Calculated properties

Crystal; System; Theory; Remark; Result
amorphous In-Zn oxide (In:Zn = 1:3); "Zn atom (neighbours O at 1.84, 1.86 and 1.95 Å; nearest metal Zn at 2.91 Å; 2.44 Å from the defect) at interstitial H (charge +1; as a hydroxyl; nearest metals Zn at 2.3 Å, Zn at 2.4 Å, In at 2.6 Å, In at 2.8 Å and In at 2.9 Å)"; LAK on r2SCAN geometries; "such values missed their lab check; a learned potential made the glass"; "⁶⁷Zn quadrupole coupling constant (C_Q) 57.4 MHz; electric-field-gradient (EFG) asymmetry η 0.36"
a-In-Zn-O (cation ratio In:Zn = 1:5); "Zn atom (bonded to 4 O; 3.86 Å from the defect) at interstitial H (charge -1; as a hydroxyl; nearest metals Zn at 2.4 Å, Zn at 2.5 Å, Zn at 2.7 Å, Zn at 2.8 Å and In at 2.8 Å)"; HSE06 on r2SCAN geometries; "such values missed their lab check; a learned potential made the glass; it may ionize in a larger cell; metals trap two of the electrons, and in HSE06 such forms are almost never as stable as charge +1; includes a lasting rearrangement of the glass"; ⁶⁷Zn quadrupole coupling constant (C_Q) 19.4 MHz
amorphous phase of In-Ga-Zn-O with 1:1:2 cation stoichiometry; "Zn atom (bonded to 4 O; 2.41 Å from the defect) at interstitial H (charge -1; as a hydroxyl; nearest metals Zn at 2.2 Å, In at 2.4 Å, Zn at 2.4 Å, Zn at 2.7 Å and Zn at 3.0 Å)"; DFT (r2SCAN); "such values missed their lab check; a learned potential made the glass; it may ionize in a larger cell; metals trap two of the electrons, and in HSE06 such forms are almost never as stable as charge +1"; "⁶⁷Zn quadrupole coupling constant (C_Q) 23.4 MHz; electric-field-gradient (EFG) asymmetry η 0.24"
a-Ga-Zn-O (cation ratio Ga:Zn = 1:1); "Zn atom (bonded to 4 O; 3.65 Å from the defect) at interstitial H (charge -1; as a hydroxyl; nearest metals Ga at 2.5 Å, Ga at 2.6 Å, Zn at 2.6 Å, Zn at 2.9 Å and Zn at 3.4 Å)"; LAK on r2SCAN geometries; "such values missed their lab check; a learned potential made the glass; metals trap two of the electrons; includes a lasting rearrangement of the glass"; ⁶⁷Zn quadrupole coupling constant (C_Q) -22.9 MHz
amorphous phase of In-Ga-Zn-O with 1:3:6 cation stoichiometry; "Zn atom (bonded to 3 O; to 4 O without the defect; 1.99 Å from the defect) at an O vacancy holding one H (charge -1; as H on metal; the missing O was bonded to 1 In, 1 Ga and 2 Zn; nearest metals Zn at 1.5 Å, Ga at 1.7 Å, Zn at 2.0 Å, In at 2.6 Å and Ga at 3.5 Å)"; LAK on r2SCAN geometries; "such values missed their lab check; a learned potential made the glass; metals trap two of the electrons, and in HSE06 such forms are almost never as stable as charge +1"; ⁶⁷Zn quadrupole coupling constant (C_Q) 30.5 MHz
a-In-Zn-O (cation ratio In:Zn = 1:2); Zn atom (bonded to 4 O at 1.90 to 2.06 Å), melt-quench model no. 4, without defects; HSE06 on r2SCAN geometries; "such values missed their lab check; a learned potential made the glass"; ⁶⁷Zn quadrupole coupling constant (C_Q) -19.1 MHz
amorphous phase of In-Ga-Zn-O with 2:1:3 cation stoichiometry; "Zn atom (bonded to 4 O; 2.78 Å from the defect) at interstitial H (charge -1; as a hydroxyl; nearest metals Zn at 2.2 Å, In at 2.4 Å, In at 2.6 Å, Zn at 2.7 Å and Zn at 2.8 Å)"; HSE06 on r2SCAN geometries; "such values missed their lab check; a learned potential made the glass; it may ionize in a larger cell; metals trap two of the electrons, and in HSE06 such forms are almost never as stable as charge +1"; ⁶⁷Zn quadrupole coupling constant (C_Q) 26.9 MHz
a-Ga-Zn-O (cation ratio Ga:Zn = 2:1); "Zn atom (bonded to 4 O; 3.15 Å from the defect) at an O vacancy (charge 0; the missing O was bonded to 2 Ga and 1 Zn; nearest metals Ga at 1.5 Å, Ga at 1.6 Å, Zn at 2.4 Å, Zn at 3.1 Å and Ga at 3.2 Å)"; DFT (r2SCAN); "such values missed their lab check; a learned potential made the glass"; "⁶⁷Zn quadrupole coupling constant (C_Q) -26.5 MHz; electric-field-gradient (EFG) asymmetry η 0.86"
amorphous phase of In-Ga-Zn-O with 1:3:2 cation stoichiometry; Zn atom (bonded to 5 O at 1.96 to 2.20 Å), melt-quench model no. 8, without defects; DFT (r2SCAN); "such values missed their lab check; a learned potential made the glass"; "⁶⁷Zn quadrupole coupling constant (C_Q) -5.7 MHz; electric-field-gradient (EFG) asymmetry η 0.86"
amorphous phase of In-Ga-Zn-O with 5:1:6 cation stoichiometry; "Zn atom (bonded to 4 O; 3.55 Å from the defect) at an O vacancy (charge 0; the missing O was bonded to 1 In and 2 Zn; nearest metals In at 1.3 Å, Zn at 1.7 Å, Zn at 2.7 Å, Zn at 2.8 Å and Zn at 3.2 Å)"; HSE06 on r2SCAN geometries; "such values missed their lab check; a learned potential made the glass; includes a lasting rearrangement of the glass"; ⁶⁷Zn quadrupole coupling constant (C_Q) 25.3 MHz
a-Ga-Zn-O (cation ratio Ga:Zn = 1:2); Zn atom (bonded to 4 O at 1.91 to 2.12 Å) (the higher in coupling of 2 such), melt-quench model no. 7, without defects; HSE06 on r2SCAN geometries; "such values missed their lab check; a learned potential made the glass"; ⁶⁷Zn quadrupole coupling constant (C_Q) 26.1 MHz
a-Ga-Zn-O (cation ratio Ga:Zn = 1:5); "Zn atom (bonded to 4 O; 3.97 Å from the defect) (the higher in coupling of 2 such) at an O vacancy (charge 0; the missing O was bonded to 1 Ga and 3 Zn; nearest metals Zn at 1.4 Å, Zn at 1.8 Å, Zn at 1.9 Å, Ga at 3.0 Å and Zn at 3.4 Å)"; LAK on r2SCAN geometries; "such values missed their lab check; a learned potential made the glass; includes a lasting rearrangement of the glass"; ⁶⁷Zn quadrupole coupling constant (C_Q) -11.7 MHz
a-In-Zn-O (cation ratio In:Zn = 1:1); Zn atom (bonded to 4 O at 1.96 to 2.00 Å) (the lower in coupling of 2 such), melt-quench model no. 6, without defects; HSE06 on r2SCAN geometries; "such values missed their lab check; a learned potential made the glass"; ⁶⁷Zn quadrupole coupling constant (C_Q) 19.3 MHz
amorphous In-Ga-Zn oxide (In:Ga:Zn = 2:1:1); Zn atom (bonded to 5 O at 1.96 to 2.32 Å), defect-free, quenched sample 8; DFT (r2SCAN); "such values missed their lab check; a learned potential made the glass"; "⁶⁷Zn quadrupole coupling constant (C_Q) 29.6 MHz; electric-field-gradient (EFG) asymmetry η 0.46"
amorphous InGaZnO4; "Zn atom (with a share of the trapped electrons; neighbours O at 2.06, 2.16, 2.17 and 2.26 Å; nearest metal Ga at 2.60 Å; 1.94 Å from the defect) at an O vacancy holding one H (charge -1; as H on metal; the missing O was bonded to 2 Ga and 1 Zn; nearest metals Ga at 1.4 Å, Zn at 1.9 Å, Ga at 2.3 Å, Ga at 3.0 Å and Zn at 3.4 Å)"; DFT (r2SCAN); "such values missed their lab check; a learned potential made the glass; it may ionize in a larger cell; metals trap two of the electrons, and in HSE06 such forms are almost never as stable as charge +1"; "⁶⁷Zn quadrupole coupling constant (C_Q) -14.1 MHz; electric-field-gradient (EFG) asymmetry η 0.78"
amorphous phase of In-Ga-Zn-O with 2:1:2 cation stoichiometry; Zn atom (bonded to 4 O at 1.92 to 2.05 Å), melt-quench model no. 7, without defects; HSE06 on r2SCAN geometries; "such values missed their lab check; a learned potential made the glass"; ⁶⁷Zn quadrupole coupling constant (C_Q) 24.2 MHz
a-In-Zn-O (cation ratio In:Zn = 5:1); "Zn atom (bonded to 4 O; 3.04 Å from the defect) at an O vacancy (charge 0; the missing O was bonded to 3 In; nearest metals In at 1.8 Å, In at 1.9 Å, In at 2.4 Å, Zn at 3.0 Å and In at 3.8 Å)"; LAK on r2SCAN geometries; "such values missed their lab check; a learned potential made the glass"; ⁶⁷Zn quadrupole coupling constant (C_Q) -20.7 MHz
amorphous In-Ga-Zn oxide (In:Ga:Zn = 1:1:4); Zn atom (bonded to 4 O at 1.86 to 2.07 Å), defect-free, quenched sample 6; DFT (r2SCAN); "such values missed their lab check; a learned potential made the glass"; "⁶⁷Zn quadrupole coupling constant (C_Q) 24.1 MHz; electric-field-gradient (EFG) asymmetry η 0.80"
amorphous phase of In-Ga-Zn-O with 2:3:1 cation stoichiometry; Zn atom (bonded to 4 O at 1.90 to 2.14 Å), melt-quench model no. 5, without defects; HSE06 on r2SCAN geometries; "such values missed their lab check; a learned potential made the glass"; ⁶⁷Zn quadrupole coupling constant (C_Q) -34.2 MHz
a-In-Zn-O (cation ratio In:Zn = 2:1); "Zn atom (bonded to 4 O; 3.85 Å from the defect) at interstitial H (charge -1; as H on metal; nearest metals Zn at 1.7 Å, In at 1.9 Å, Zn at 2.8 Å, Zn at 3.0 Å and Zn at 3.4 Å)"; HSE06 on r2SCAN geometries; "such values missed their lab check; a learned potential made the glass; usually not the lowest form at this charge; includes a lasting rearrangement of the glass"; ⁶⁷Zn quadrupole coupling constant (C_Q) 26.4 MHz
amorphous phase of In-Ga-Zn-O with 4:1:1 cation stoichiometry; "Zn atom (bonded to 4 O; 3.70 Å from the defect) at an O vacancy holding one H (charge -1; as H on metal; the missing O was bonded to 2 In, 1 Ga and 1 Zn; nearest metals In at 1.7 Å, Ga at 1.8 Å, Zn at 2.3 Å, In at 2.5 Å and Zn at 3.8 Å)"; LAK on r2SCAN geometries; "such values missed their lab check; a learned potential made the glass; metals trap two of the electrons, and in HSE06 such forms are almost never as stable as charge +1"; ⁶⁷Zn quadrupole coupling constant (C_Q) 20.2 MHz
amorphous phase of In-Ga-Zn-O with 5:1:3 cation stoichiometry; "Zn atom (neighbours O at 1.95, 1.95, 1.97 and 2.09 Å; nearest metal In at 2.85 Å; 2.23 Å from the defect) at an O vacancy (charge +2; the missing O was bonded to 2 In and 2 Zn; nearest metals In at 2.1 Å, Zn at 2.2 Å, In at 2.6 Å, Zn at 2.8 Å and In at 3.4 Å)"; HSE06 on r2SCAN geometries; "such values missed their lab check; a learned potential made the glass"; "⁶⁷Zn quadrupole coupling constant (C_Q) 21.8 MHz; electric-field-gradient (EFG) asymmetry η 0.74"